Calculated properties

Within PBEsol on HSE06 geometries, an interstitial Ta atom in Si-I (charge 0, spin 1/2, about C3v symmetry, nucleus: Si with 4 Si at 2.32 to 2.48 Å and 1 Ta at 2.46 Å, 2.46 Å from the atom with the most spin, mean of 3 alike) (remark: sensitive to the k-mesh) is found to have a spin density integrated over the atom's Voronoi cell of 0.023 electrons.